DFT results

1. Zr6PtAl2 (P-62m): DFT-r2SCAN principal component of the electric field gradient at the aluminum site 3.30 ×10²¹ V/m², electric field gradient asymmetry η at the aluminum nucleus 0.00, Al quadrupolar coupling constant CQ (absolute value) 11.7 MHz, highest ν_NQR(Al) 3.51 MHz
2. Na3 O6 Ru1 Zn2 (C2/m): r2SCAN shifted to the HSE06 gap long-wavelength refractive index 2.21, ε_inf 4.91, refractive index at a wavelength of 589 nm 2.45, static electronic birefringence 0.319, 589 nm birefringence 0.518, optical absorption edge at 1 μm⁻¹ (direct transitions only) 2.54 eV
3. Ba3 Ir1 Pt1 (R3̄m): r2SCAN+rVV10 modulus of hydrostatic compression 17.3 GPa
4. Ir1 Ni1 O6 Pd1 (P3̄1c): r2SCAN+U volume per atom 10.6 A^3/atom
5. C2 Hf1 Zr3 (P3̄m1): DFT-r2SCAN net magnetization 0.00 μB/atom
6. BaGa2Sn (Pnma): DFT-r2SCAN width of the hyperbolic frequency range 0.00 eV, average imaginary part of the interband relative permittivity (800–2500 nm) 36
7. Ti3TeO8 (P1): DFT-r2SCAN computed Eg^dir (with SOC) 3.77 eV
8. Cu3 F12 Rb2 Y1 (C2): DFT-r2SCAN average electron effective mass 18.00 mₑ
9. Fe8 O23 Sr8 (I4/mmm): r2SCAN+U average volume of strontium atoms by Bader partitioning 15.2 Å³, average volume of iron atoms by Bader partitioning 7.2 Å³, average volume of oxygen atoms by Bader partitioning 12.2 Å³
10. Cu1 In3 Pd2 (P4/mmm): DFT-r2SCAN width of the hyperbolic frequency range 0.00 eV, average imaginary part of the interband relative permittivity (800–2500 nm) 37
11. Hf3P2 (Pnma): DFT-r2SCAN (remark: metallic, and in good metals electrons carry most of the heat) Pugh's ratio B/G 1.85, vl 4.97 km s⁻¹, S-wave velocity VS 2.79 km s⁻¹, mean sound speed 3.10 km s⁻¹, Debye temperature (ΘD) 353 K, κ_min 0.86 W m⁻¹ K⁻¹
12. Cr4 Ga1 N2 Sn1 (P6̄m2): DFT-r2SCAN largest spin magnetic moment in an atom-centered sphere 2.65 Bohr magnetons, total energy of the lowest non-AM ordering minus that of the lowest AM ordering -18 meV per magnetic atom
13. LaYRh6B4 (Pmmm): DFT-r2SCAN DOS at the Fermi level 0.41 per eV per atom
14. Tutton's salt Rb₂Cr(SO₄)₂·6H₂O: r2SCAN+U electron DOS mass mde 16 mₑ, NC (300 K) 1.6e+21 cm^-3, energy offset of the next same-spin conduction band 0.00 eV, energy of the opposite-spin conduction band minimum above the CBM 0.27 eV, hole DOS mass mdh 15 mₑ, effective DOS Nv (T = 300 K) 1.4e+21 cm^-3
15. NaBa3O2 (Cmcm): DFT-HSE06 computed band gap 0.00 eV
16. Ba2 O6 Sb1 Sn1 (Fm3̄m): DFT-r2SCAN Re εr at 633 nm wavelength 0.32, absorptive part ε2 of the complex permittivity for 633 nm light 0.66
17. Ba1 Ge1 Se2 (Pmc2₁): r2SCAN+rVV10 principal component of the electric field gradient at the barium site -6.34 ×10²¹ V/m², electric field gradient asymmetry η at the barium nucleus 0.06, Ba quadrupolar coupling constant CQ (absolute value) 36.2 MHz, highest ν_NQR(Ba) 18.1 MHz, principal component of the electric field gradient at the germanium site -14.4 ×10²¹ V/m², electric field gradient asymmetry η at the germanium nucleus 0.07
18. Nb1 O33 Ta12 (C2): DFT-r2SCAN mean Bader effective charge QB of Ta 3.07 e, mean Bader effective charge QB of Nb 2.78 e, mean Bader effective charge QB of O -1.20 e
19. B1 Pd6 (C2/c): DFT-r2SCAN nearest-neighbour bond length d(Pd–B) 2.05 angstrom
20. Cr1 Ga1 V6 (Amm2): DFT-r2SCAN volume per atom 13.2 A^3/atom
21. Au1 Nb6 Ta5 (Immm): DFT-r2SCAN C44 42.5 GPa, C55 47.3 GPa, C66 47.3 GPa
22. Br1 Cl1 Ni1 (Pmn2₁): r2SCAN+U+rVV10 E above hull 5 meV atom⁻¹, D_calc 4.40 g/cm^3
23. KScP₂O₇ (potassium scandium diphosphate) (P2₁/c): DFT-r2SCAN conduction-band effective mass along b 13 mₑ, effective electron mass at 3° to the c direction 34 mₑ
24. B3 La1 Mn4 O10 (Cm): r2SCAN+U net magnetization 0.00 μB/atom
25. Ag4 Ca3 Si4 (Immm): DFT-r2SCAN Ca 3d partial density of states at the Fermi level per eV per Ca atom 0.33, Ag 4d partial density of states at the Fermi level per eV per Ag atom 0.098, Si 3p partial density of states at the Fermi level per eV per Si atom 0.63
26. Zn2MnWN4 (I-42m): DFT-HSE06 computed lowest direct bandgap 2.81 eV, computed band gap including spin-orbit coupling 2.33 eV
27. Br3 Cl3 O1 Rb8 (R3̄m): r2SCAN+rVV10 principal component of the electric field gradient at the oxygen site 0.014 ×10²¹ V/m², electric field gradient asymmetry η at the oxygen nucleus 0.00, O quadrupolar coupling constant CQ (absolute value) 0.0084 MHz, highest ν_NQR(O) 0.0025 MHz, principal component of the electric field gradient at the bromine site -1.35 ×10²¹ V/m², electric field gradient asymmetry η at the bromine nucleus 0.83
28. Au5 Sb1 Sn4 (R3̄m): DFT-r2SCAN K0 84 GPa
29. B1 Co4 Ge1 (Pnma): DFT-r2SCAN ρλ figure of merit along the worst transport axis 65.8 ×10⁻¹⁶ Ω m²
30. Rb2CuV2O4(PO4)2 (P21/c): DFT-r2SCAN pressure coefficient of the band gap dE_g/dP 6.9 meV/GPa, computed volume deformation potential of the band gap aV -0.27 eV, computed rate of change of the minimum vertical gap with the natural logarithm of volume 0.08 eV, logarithmic volume derivative of the magnetic moment -0.01, modulus of hydrostatic compression 39.6 GPa
31. CaS₂O₇ (calcium pyrosulfate) (P1̄): DFT-r2SCAN C11 47.9 GPa, C12 20.7 GPa, C13 24.3 GPa, C22 33.7 GPa, C23 24.6 GPa, C33 40.0 GPa
32. Ga2 Ta8 V1 (C2/m): DFT-r2SCAN mean Bader effective charge QB of Ta 0.15 e, mean Bader effective charge QB of V 0.47 e, mean Bader effective charge QB of Ga -0.85 e